Calculated properties

compound & system & method & remark & result \\
\hline
SiO2 on Si0.5Ge0.5(001) strained to Si & Si dangling bond (backed by two Si and one Ge, a centre of the Pb family) with added H near the interface, 0.9 Å into the Si0.5Ge0.5 from interface 1 & HSE06 hybrid DFT & one site in one model & net magnetic moment (spin only) in charge state 0 0.00 μ_B \\
interstitial O near the interfaces of the HfO2/SiO2 stack on Si(110) & 4.1 Å into the amorphous HfO2 from interface 3, the second interface of SiO2 with HfO2, bonded to 2 Hf + 1 O at charge 0, bonded to 3 Hf at charge -2 & HSE06 hybrid DFT & one site in one model & net magnetic moment (spin only) in charge state 0 0.00 μ_B; length of the shortest bond formed by the O atom, with O, in the 0 charge state 1.441 Å; q_IAO(O), charge state 0 -0.42 e \\
C on O's site with added H near the interface of amorphous SiO2 on β-Ga2O3(-201) & β-Ga2O3, 3.2 Å from interface 1 & HSE06 hybrid DFT & one site in one model; the passivant doesn't stay bonded at the defect; its depth differs with its charge & net magnetic moment (spin only) in charge state +5 0.00 μ_B \\
free-standing graphene with a Stone-Wales defect and one N atom & at its landing spot on the sheet & rev-vdW-DF2 on r²SCAN+rVV10 geometries & bonds of the sheet break open & total m_spin 1 μ_B \\
Fe on Pd's site in free-standing monolayer PdSe2 (pentagonal) & - & HSE06 hybrid DFT & such sites, shapes and spins missed their lab check & net magnetic moment from spin at q = -1 3 μ_B; Fe–Se bond length to the nearest neighbor (q = -1) 2.48 Å; net Bader charge of Fe in the -1 charge state 0.84 e \\
an O vacancy with added H near the interface of amorphous Hf0.5Zr0.5O2 on amorphous SiO2 & 1.2 Å into the amorphous Hf0.5Zr0.5O2 from interface 1 & HSE06 hybrid DFT & one site in one model; the passivant doesn't stay bonded at the defect & net magnetic moment (spin only) in charge state +3 0.00 μ_B; nearest-neighbour distance of the H atom (H–O), q = +3 0.968 Å; q_IAO(H), charge state +3 0.40 e \\
N vacancy with added S near the Al2O3/GaN(0001) interface & 1.5 Å deep in GaN, interface 1, Ga-face (0001) GaN/Al2O3 & HSE06 hybrid DFT & one site in one model & net magnetic moment (spin only) in charge state +1 0.00 μ_B; nearest-neighbour distance of the S atom (S–Ga), q = +1 2.234 Å; q_IAO(S), charge state +1 -0.13 e \\
interstitial F near the interface of amorphous Al2O3 on amorphous InGaZnO4 & 0.2 Å into the amorphous Al2O3 from interface 1, bonded to 2 Al at charge +1, bonded to 3 Al at charge -1 & HSE06 hybrid DFT & one site in one model; the defect moves or rebonds away from this site & net magnetic moment (spin only) in charge state +1 0.00 μ_B; nearest-neighbour distance of the F atom (F–Al), q = +1 1.742 Å; q_IAO(F), charge state +1 -0.48 e \\
interstitial-type Li defect near the boundary of non-crystalline Al2O3 on non-crystalline InGa3Zn2O8 & 0.6 Å into the amorphous Al2O3 from interface 2, bonded to 1 Al + 5 O at charge +1 & HSE06 hybrid DFT & one site in one model & net magnetic moment (spin only) in charge state +1 0.00 μ_B; nearest-neighbour distance of the Li atom (Li–O), q = +1 1.842 Å; q_IAO(Li), charge state +1 0.83 e \\
interstitial hydrogen near the interfaces of Si3N4 with the two polar faces of Al0.25Ga0.75N & 2.0 Å into the amorphous Si3N4 from interface 2, the N face, (000-1), of Al0.25Ga0.75N against Si3N4, bonded to 1 N at charge +1, bonded to 1 N at charge -1 & HSE06 hybrid DFT & one site in one model; the defect moves or rebonds away from this site & net magnetic moment (spin only) in charge state +1 0.00 μ_B; nearest-neighbour distance of the H atom (H–N), q = +1 1.028 Å; q_IAO(H), charge state +1 0.32 e \\
interstitial O near the interface of amorphous HfO2 on amorphous Al2O3 & 4.4 Å into the amorphous HfO2 from interface 2, bonded to 1 Hf + 2 O at charge +2, bonded to 3 Hf at charge -2 & HSE06 hybrid DFT & one site in one model & net magnetic moment (spin only) in charge state +2 0.00 μ_B; length of the shortest bond formed by the O atom, with O, in the +2 charge state 1.430 Å; q_IAO(O), charge state +2 0.01 e \\
near-interface In vacancy at HfO2 on In-terminated InAs(001) & in InAs, 1.0 Å from HfO2/InAs interface 2, lower cation-terminated InAs(001) face, site coordinated by 2 As and 2 O & HSE06 hybrid DFT & one site in one model & net magnetic moment (spin only) in charge state -3 0.00 μ_B; shortest distance between neighbouring atoms across the vacancy, O-As, charge state -3 2.87 Å \\
Co on Si's site near the interface of pseudomorphic Si0.75Ge0.25 on Si(001) & 2.1 Å from interface 1 on the Si0.75Ge0.25 side, site with 4 Si neighbors & HSE06 hybrid DFT & one site in one model & net magnetic moment (spin only) in charge state +1 0.00 μ_B; nearest-neighbour distance of the Co atom (Co–Si), q = +1 2.243 Å; q_IAO(Co), charge state +1 0.46 e; maximum on-site spin moment from Hirshfeld partitioning, on Co, charge state +1 1.30 μ_B \\
regular Ge-Ge bond plus H near the nitrided-GeO2-on-Ge(001) interface & located in Ge, interface 2 at a distance of 1.1 Å & HSE06 hybrid DFT & one site in one model; the passivant doesn't stay bonded at the defect; the defect moves or rebonds away from this site & net magnetic moment (spin only) in charge state 0 1 μ_B; nearest-neighbour distance of the H atom (H–O), q = 0 0.972 Å; q_IAO(H), charge state 0 0.39 e; maximum on-site spin moment from Hirshfeld partitioning, on Ge, charge state 0 0.45 μ_B \\
near-interfacial nitrogen vacancy in the Si2N2O/Si(001) system & 3.3 Å from interface 1 in a-Si2N2O, coordinated by 3 Si & HSE06 hybrid DFT & one site in one model & net magnetic moment (spin only) in charge state 0 1 μ_B; minimum silicon–silicon separation across the vacancy in the 0 charge state 2.50 Å; maximum on-site spin moment from Hirshfeld partitioning, on Si, charge state 0 0.51 μ_B \\
Rh on Pt's site beside a vacancy of Se in free-standing monolayer 1T-PtSe2 & - & HSE06 hybrid DFT & may be a broken-symmetry spin state; such sites, shapes and spins missed their lab check & net magnetic moment from spin at q = -1 0.0 μ_B \\
near-interface As vacancy at Al2O3 on As-terminated GaAs(001) & 6.5 Å into the GaAs from interface 1, the upper As-terminated (001) face of GaAs against Al2O3, at a site bonded to 4 Ga & HSE06 hybrid DFT & one site in one model & net magnetic moment (spin only) in charge state +1 0.00 μ_B; minimum gallium–gallium separation across the vacancy in the +1 charge state 2.85 Å \\
an O vacancy with added H near the interface of amorphous HfO2 on amorphous SiO2 & 2.7 Å into the amorphous HfO2 from interface 1 & HSE06 hybrid DFT & one site in one model; the passivant doesn't stay bonded at the defect & net magnetic moment (spin only) in charge state +2 1 μ_B; nearest-neighbour distance of the H atom (H–O), q = +2 0.980 Å; q_IAO(H), charge state +2 0.40 e; maximum on-site spin moment from Hirshfeld partitioning, on Hf, charge state +2 0.28 μ_B \\
one C atom on free-standing pristine monolayer 1H-WSe2 & where it lands & HSE06-D3(BJ) on r²SCAN+rVV10 geometries & - & total m_spin 2 μ_B; computed occupied–unoccupied gap at the Brillouin-zone centre (81-atom periodic sheet) 1.27 eV \\
interstitial-type Ga defect near the boundary of non-crystalline HfO2 on non-crystalline In3GaZn2O8 & 7.0 Å into the amorphous In3GaZn2O8 from interface 2, bonded to 4 O at charge +3 & HSE06 hybrid DFT & one site in one model & net magnetic moment (spin only) in charge state +3 0.00 μ_B; nearest-neighbour distance of the Ga atom (Ga–O), q = +3 1.792 Å; q_IAO(Ga), charge state +3 1.07 e \\
an O vacancy near the interface of amorphous Al2O3 on monolayer MoS2 & 2.1 Å into the amorphous Al2O3 from interface 1, at a site bonded to 3 Al & HSE06+D3(BJ) & one site in one model & net magnetic moment (spin only) in charge state +1 1 μ_B; minimum aluminum–aluminum separation across the vacancy in the +1 charge state 3.31 Å; maximum on-site spin moment from Hirshfeld partitioning, on Al, charge state +1 0.40 μ_B \\
one N atom on suspended monolayer h-BN containing a six-atom single-ring pore edged by 6 atoms, each terminated with one H & at its landing spot on the sheet & rev-vdW-DF2 on r²SCAN+rVV10 geometries & - & total m_spin 1 μ_B \\
Si dangling bond (backed by three O) with B in place of the Si near the interface of SiO2 on Si(001) (model 2) & 2.6 angstroms inside the SiO2 (amorphous) from interface 1 & HSE06 hybrid DFT & one site in one model & net magnetic moment (spin only) in charge state 0 0.00 μ_B; nearest-neighbour distance of the B atom (B–O), q = 0 1.354 Å; q_IAO(B), charge state 0 0.70 e \\
V-on-Si substitutional center near the interface of SiO2 with the polar basal planes of 4H-SiC & 1.3 Å from the SiO2/4H-SiC(000-1) interface (C face, interface 2), on the SiC side, site bonded to 4 C & HSE06 hybrid DFT & one site in one model & net magnetic moment (spin only) in charge state -3 2 μ_B; nearest-neighbour distance of the V atom (V–C), q = -3 2.019 Å; q_IAO(V), charge state -3 1.08 e; maximum on-site spin moment from Hirshfeld partitioning, on V, charge state -3 1.79 μ_B \\
Ga substituting for As near the interface of Al2O3 on In0.5Ga0.5As(110) & site 3.1 Å inside In0.5Ga0.5As from interface 1, where the upper (110) face of In0.5Ga0.5As meets Al2O3, with 2 Ga and 2 In nearest neighbours & HSE06 hybrid DFT & one site in one model & net magnetic moment (spin only) in charge state -1 1 μ_B; length of the shortest bond formed by the Ga atom, with Ga, in the -1 charge state 2.373 Å; q_IAO(Ga), charge state -1 -0.36 e; maximum on-site spin moment from Hirshfeld partitioning, on Ga, charge state -1 0.23 μ_B \\
In on Si's site near the interface of amorphous SiO2 on amorphous InGaZnO4 & 0.2 Å into the amorphous SiO2 from interface 1, at a site bonded to 4 O & HSE06 hybrid DFT & one site in one model & net magnetic moment (spin only) in charge state -1 0.00 μ_B; nearest-neighbour distance of the In atom (In–O), q = -1 1.954 Å; q_IAO(In), charge state -1 1.25 e \\
V_Ge near the interface of HfO2-capped SiO2 on Si0.75Ge0.25(001) strained to Si & at 4.5 Å into Si0.75Ge0.25 off interface 4, the Si0.75Ge0.25 (001) lower face bordering SiO2, with bonds to 1 Ge and 3 Si & HSE06 hybrid DFT & one site in one model & net magnetic moment (spin only) in charge state +2 0.00 μ_B; shortest distance between neighbouring atoms across the vacancy, Si-Ge, charge state +2 2.90 Å \\
N on O's site with added H near the interface of amorphous Al2O3 on β-Ga2O3(-201) & 1.1 Å into the β-Ga2O3 from interface 1 & HSE06 hybrid DFT & one site in one model; the passivant doesn't stay bonded at the defect & net magnetic moment (spin only) in charge state +2 0.00 μ_B \\
H_i close to the Ge(001)–Al2O3 boundary & 3.9 Å into the Ge from interface 1, the upper (001) face of Ge against Al2O3, bonded to 2 Ge at charge +1, bonded to 1 Ge at charge -1 & HSE06 hybrid DFT & one site in one model & net magnetic moment (spin only) in charge state +1 0.00 μ_B; nearest-neighbour distance of the H atom (H–Ge), q = +1 1.661 Å; q_IAO(H), charge state +1 -0.10 e \\
Co substitutional at the Zr site of freestanding single-layer 1T-ZrSe2 & - & HSE06 hybrid DFT & such sites, shapes and spins missed their lab check & net magnetic moment from spin at q = 0 3 μ_B; Co–Se bond length to the nearest neighbor (q = 0) 2.49 Å; net Bader charge of Co in the 0 charge state 0.87 e; net magnetic moment from spin at q = -1 2 μ_B; Co–Se bond length to the nearest neighbor (q = -1) 2.51 Å; net Bader charge of Co in the -1 charge state 0.88 e \\
an O vacancy near the interface of amorphous La2O3 on amorphous SiO2 & 1.8 Å into the amorphous La2O3 from interface 1, at a site bonded to 4 La & HSE06 hybrid DFT & one site in one model; the defect moves or rebonds away from this site & net magnetic moment (spin only) in charge state +2 0.00 μ_B; minimum lanthanum–lanthanum separation across the vacancy in the +2 charge state 3.70 Å \\
C_O with added H near the a-HfO2/a-InGaZnO4 interface & 3.1 angstroms inside the InGaZnO4 (amorphous) from interface 1 & HSE06 hybrid DFT & one site in one model; its depth differs with its charge & net magnetic moment (spin only) in charge state +2 1 μ_B; maximum on-site spin moment from Hirshfeld partitioning, on C, charge state +2 0.55 μ_B \\